DFT results

Al replacing Si near the interface between nitrided SiO2 and the 4H-SiC(11-20) substrate, 2.1 Å deep in the 4H-SiC, measured from interface 1 by HSE06 (remark: one site in one model; shallow levels aren't counted) => stable charge state at the VBM of 4H-SiC 0.00 e, lowest-formation-energy charge state at the 4H-SiC conduction band minimum -1 e